Computed values

r²SCAN+U+rVV10 shifted to the HSE06 gap predicts that TiUI6 in C2/m has a n(0) of 2.25, an ε_∞ of 5.08, a birefringence in the long-wavelength limit of 0.361, a birefringence value (Δn) at λ = 589 nm of 1.154, an optical absorption edge at 1 μm⁻¹ (direct transitions only) of 1.42 eV and a calculated E_onset − E_g of 0.09 eV.
r²SCAN gives GaPtNi4 in Imma a mean Bader effective charge Q_B of Ni of 0.03 e, a mean Bader effective charge Q_B of Pt of -0.52 e and a mean Bader effective charge Q_B of Ga of 0.42 e.
r²SCAN gives ScW2Fe9 in R-3m a density of states at the Fermi level of 0.55 per eV per atom.
r²SCAN predicts that SnNi8Sc3 in P3m1 has a density of states at the Fermi level of 0.66 per eV per atom.
r²SCAN+rVV10 gives Mg4Te3Se in R3m a Pugh ratio (K/G) of 2.94, a compressional wave velocity of 4.01 km/s, a transverse wave speed c_T of 1.94 km/s, a mean sound speed of 2.18 km/s, a Debye temperature θ_D of 206 K and a lower limit of lattice thermal conductivity of 0.44 W m⁻¹ K⁻¹.
r²SCAN gives Pd4Sr4Si3 in C2/c a partial DOS of Sr 4d states at E_F per eV and Sr atom of 0.30, a partial DOS of Pd 4d states at E_F per eV and Pd atom of 0.23 and a partial DOS of Si 3p states at E_F per eV and Si atom of 0.54.
r²SCAN+U gives scheelite-type CrErO4 an Er 5d electron count per atom (filled states) of 1.1, a VBM-referenced center of mass of the occupied Er 5d partial DOS of -4.46 eV, a Cr 3d electron count per atom (filled states) of 3.9, a VBM-referenced center of mass of the occupied Cr 3d partial DOS of -4.60 eV, an O 2p electron count per atom (filled states) of 4.8 and a VBM-referenced center of mass of the occupied O 2p partial DOS of -3.71 eV.
HSE predicts that Cr4FeCuSe4S4 in F-43m has a calculated E_g^dir of 1.53 eV.
r²SCAN with spin–orbit coupling gives TlK3F4 in I4/mmm a valence-band spin splitting of 0.00 meV, a valence-band spin-splitting constant of 0.00 eV Å, a spin splitting Δ_CB of 0.00 meV and a conduction-band spin-splitting coefficient α of 0.00 eV Å.
r²SCAN shifted to the HSE06 gap gives RaRhF5 in Immm a RI at 589 nm (along a) of 1.73, a RI at 589 nm (along b) of 1.75 and a n (E ∥ c, λ = 589 nm) of 1.67.
r²SCAN gives K4Ni(N3)6·2H2O in P-1 a density of states effective mass for electrons of 15 mₑ, an electron effective density of states (Nc) at room temperature of 1.4e+21 cm⁻³, an energy difference from the first conduction band to the next with the same spin of 0.02 eV, an effective mass of holes of 20 mₑ, a hole DOS effective mass of 9.0 mₑ and a N_V (300 K) of 6.7e+20 cm⁻³.
r²SCAN+rVV10 gives Bi2ZnK4 in C2221 a formation energy from the elements of -0.47 eV atom⁻¹.
r²SCAN+rVV10 shifted to the HSE06 gap predicts that Bi2ErK3Te6 in C2/m has a n(0) of 3.02, an ε_∞ of 9.12, a refractive index n (λ = 589 nm) of 3.75, a birefringence in the long-wavelength limit of 0.363, a birefringence value (Δn) at λ = 589 nm of 0.846 and an optical absorption edge at 1 μm⁻¹ (direct transitions only) of 2.46 eV.
r²SCAN predicts that NaPH2 in C2/c has an energy above the convex hull of 0.0 meV atom⁻¹, a cohesive energy of 2.55 eV atom⁻¹ and a ρ_calc of 1.55 g/cm³.
r²SCAN predicts that Ni4LaCa in F-43m has a wavelength of the reflectance dip of 520 nm and a reflectance at the dip minimum of 49 %.
r²SCAN+rVV10 gives Rb3AsSe4 in Pnma a formation energy from the elements of -0.99 eV atom⁻¹.